Simulation summary

We ran rev-vdW-DF2 on the band of the Si-O stretch of OH bonded to Si (one mode per cell) at the reacting site after the step O-H* + (O)2Hf(NEtMe)2* → (O)3Hf(NEtMe)* + HNEtMe (earlier: Hf(NEtMe)4 binds at O-H and loses NEtMe as HNEtMe, then the grafted group loses NEtMe as HNEtMe to another O-H) on amorphous SiO₂ surface carrying 4.1 × 10¹⁴ OH/cm² (1.5 nm² per periodic cell) (remark: one small patch, and a learned potential made the glass; the product may have lower forms) and found that its average interatomic distance in the bonds that stretch is 1.610 Å.

We ran DFT-PBEsol on the band of the symmetric Mo-O stretch of O bonded to Hf and Mo (one mode per cell) at the reacting site after the step O-H* + O-MoO2Cl* → (O)2MoO2* + HCl (earlier: MoO2Cl2 binds at O-H and loses Cl as HCl) on hydroxylated monoclinic HfO2(-111), with 2.3 terminal OH and 2.3 bridging OH per nm² (1.3 nm² cell) (remark: other bonds also changed, which the equation doesn't show; the product may have lower forms) and found that its average interatomic distance in the bonds that stretch is 1.817 Å.